First-principles data

Within PBEsol+U, a neutral S vacancy in RbFeS2O8 (space group P-3) (36-atom cell) (remark: not the ground state) is found to have a net magnetic moment of the simulation cell (spin only) of 15 μ_B and a largest local spin magnetic moment μ_spin of 4.273 μ_B.
Within hybrid DFT (HSE06), Al substituting for Hg (site 3 of 3) in Cd3Hg3S5Te (space group P3m1) (1 in 9) (remark: doubtful) is found to have a net magnetic moment of the simulation cell (spin only) of 0.000 μ_B and a largest local spin magnetic moment μ_spin of 0.000 μ_B.
Within mBJ, Nb at the Mg position in B1 MgSe (1-in-16 replacement) is found to have a net magnetic moment of the simulation cell (spin only) of 3 μ_B and a largest local spin magnetic moment μ_spin of 2.321 μ_B.
Ir at the Ge position in scheelite HfGeO4 (25% Ir substitution) was studied in DFT (r2SCAN), where its net magnetic moment of the simulation cell (spin only) equals 1 μ_B and its largest local spin magnetic moment μ_spin equals 0.530 μ_B.
Hf at the Ru position in SrRuO3 (space group No. 140) (1-in-8 replacement) was studied in HSEsol, where its net magnetic moment of the simulation cell (spin only) equals 14 μ_B and its largest local spin magnetic moment μ_spin equals 1.380 μ_B.
Br at the Cl position in Cs2NaFeCl6 (space group No. 139) (1-in-18 replacement) was studied in DFT (r2SCAN), where its net magnetic moment of the simulation cell (spin only) equals 15 μ_B and its largest local spin magnetic moment μ_spin equals 4.071 μ_B.
A neutral Cu vacancy in Sr2UCu2S5 (space group No. 12) (30 atoms per supercell) was studied in DFT-PBEsol, where its net magnetic moment of the simulation cell (spin only) equals 5 μ_B and its largest local spin magnetic moment μ_spin equals 1.562 μ_B.
Within DD-RSH-CAM, C at the N position (next to 2 Sc and 4 Y) in Y3Sc2InN6 (space group No. 10) (1-in-12 replacement) (remark: doubtful) is found to have a net magnetic moment of the simulation cell (spin only) of 0.250 μ_B and a largest local spin magnetic moment μ_spin of 0.120 μ_B.